PBE predicts that Rb2HfCl6 (Fm-3m) (at the lattice parameters of Cs2HfCl6) has a Poisson's ratio (Hill average) of 0.248, a longitudinal speed of sound in a polycrystal of 1.830 km/s, a transverse speed of sound in a polycrystal of 1.059 km/s and an elastic Debye temperature of 107.7 K. PBE predicts that rock-salt AlN has a Poisson's ratio (Hill average) of 0.157, a longitudinal speed of sound in a polycrystal of 11.52 km/s, a transverse speed of sound in a polycrystal of 7.352 km/s and an elastic Debye temperature of 1182 K. Experimentally, AlN (hexagonal, P63mc) has a Poisson's ratio of 0.25 (ceramic). Experimentally, AlN (wurtzite, P63mc) has a longitudinal speed of sound of 10127 m/s, a transverse speed of sound of 6333 m/s and a Debye temperature of 962 K (for T < 300 K). PBEsol predicts that Sc2Ti2O7 (Fd-3m) has a Poisson's ratio (Hill average) of 0.288, a longitudinal speed of sound in a polycrystal of 8.961 km/s, a transverse speed of sound in a polycrystal of 4.886 km/s and an elastic Debye temperature of 738.7 K. r2SCAN+rVV10 gives cubic perovskite CsCdCl3 a Poisson's ratio (Hill average) of 0.295, a longitudinal speed of sound in a polycrystal of 3.933 km/s, a transverse speed of sound in a polycrystal of 2.120 km/s and an elastic Debye temperature of 230.7 K.